Crystal; Symmetry; System; Functional; Remark; Result
GaYN2; P3m1; -1.2% equibiaxial strain in (0001); DFT-PBEsol; -; "cell length a 3.478 angstrom; c lattice constant 5.524 angstrom; D_calc 5.357 g/cm^3; mean NN distance 2.015 angstrom; minimum first-shell distance around Y 2.150 angstrom; maximum distance from Y to its first-shell neighbors 2.307 angstrom"
TiSi5N8; I-4; -; DFT-PBE; -; E_f -0.99 eV atom⁻¹
Ni3PtGe4; R3; -; DFT-PBEsol; doubtful; c lattice constant 7.862 angstrom
InZnScO4; R3m; -; MACE-MPA-0 (machine-learned potential); -; lowest zone-centre optic mode frequency (negative when imaginary) 52.65 cm^-1
InAgLi4Si2; R-3m; -; PET-OMat-S (machine-learned potential); -; "C11 91.22 GPa; C12 31.26 GPa; C13 15.81 GPa; C33 104.2 GPa; C44 12.09 GPa"
ordered Hg0.5Mg0.5S; Cm; -; DFT-PBE; -; "D_calc 4.816 g/cm^3; mean NN distance 2.508 angstrom; cell length a 15.25 angstrom; cell length b 4.151 angstrom; c lattice constant 9.793 angstrom; conventional-cell β 105.4 degrees"
Al5AgMoW; P4/mmm; +3.6% equibiaxial strain in (100); LAK; -; density of states N(E) averaged over approximately EF ± 0.2 eV 0.146 states/eV per atom
CoRh; Imma; -; DFT-PBEsol; -; total magnetic moment per atom 1.08 μB/atom